Calculated properties

We ran transition-state theory on HSE06-D3(BJ)//r2SCAN+rVV10 on the etch step (*CH2)(*O)2SiF + H(g) → (*O)2SiHF + *CH2• (H• breaking the Si-C back bond, from the Si side; CH2 in place of one of the site's O neighbours) on hydroxylated α-cristobalite SiO2(101) with 4.9 single silanols per nm² (in-plane supercell area: 1.63 nm2) (remark: this method missed its lab check on barriers; semilocal DFT tends to lower or remove radicals' barriers) and found that its base-10 logarithm of the forward rate per unoccupied site in s⁻¹, from the gas at 1 Torr, 25 °C is -12.4, its base-10 logarithm of the forward rate per unoccupied site in s⁻¹, from the gas at 1 Torr, 250 °C is -5.1 and its base-10 logarithm of the forward rate per unoccupied site in s⁻¹, from the gas at 1 Torr, 600 °C is -1.3.
When the reaction Ge2H6(g) + H* → GeH3* + GeH4(g) (exchange with a surface group; the molecule's Ge atom gives one of its own H atoms to the leaving group, and takes the surface's) at a surface Si atom on Si(001)-(2×1):H (2.36 nm² simulation cell) is calculated with transition-state theory on rev-vdW-DF2//r2SCAN+rVV10 (remark: not checked against measurements; a lower path may exist), the log10 of the rate in s⁻¹ per unoccupied site for gas-phase reactant at 1 Torr crossing the barrier at 400 °C is -7.5, the log10 of the rate in s⁻¹ per unoccupied site for gas-phase reactant at 1 Torr crossing the barrier at 600 °C is -5.1, the log10 of the rate in s⁻¹ per unoccupied site for gas-phase reactant at 1 Torr crossing the barrier at 800 °C is -3.5, the log10 of the rate in s⁻¹ per unoccupied site for gas-phase reactant at 1 Torr crossing the barrier at 1000 °C is -2.4, the log10 k_ads→TS (k in s⁻¹) at 400 °C is 1.3 and the log10 k_ads→TS (k in s⁻¹) at 600 °C is 4.1.
We ran transition-state theory on RPBE//r2SCAN+rVV10 on the reaction AsH3(g) → AsH2* + H* (dissociative adsorption) at the two atoms of one dimer (bare Ge and bare Ge) on clean Si0.5Ge0.5(001)-2×1, strained to the lattice of Si (−2.0%) (2.36 nm² cell) (remark: r2SCAN+rVV10 missed its lab check on barriers; one random arrangement of the alloy) and found that its log10 of the rate in s⁻¹ per unoccupied site for gas-phase reactant at 1 Torr crossing the barrier at 400 °C is -2.2, its log10 of the rate in s⁻¹ per unoccupied site for gas-phase reactant at 1 Torr crossing the barrier at 600 °C is -1.1, its log10 of the rate in s⁻¹ per unoccupied site for gas-phase reactant at 1 Torr crossing the barrier at 800 °C is -0.4 and its log10 of the rate in s⁻¹ per unoccupied site for gas-phase reactant at 1 Torr crossing the barrier at 1000 °C is 0.2.